ordered BaS0.5Te0.5 (R3m, rhombohedral) / MS2 / energy relative to the R-3m phase: 55.16 meV/atom